Simulation summary

Si: silicon with 2 B and 1 F added, and 1 Si removed, in charge state −1, structure 7e2c4e; PBEsol; energy change from the start: -1.56 eV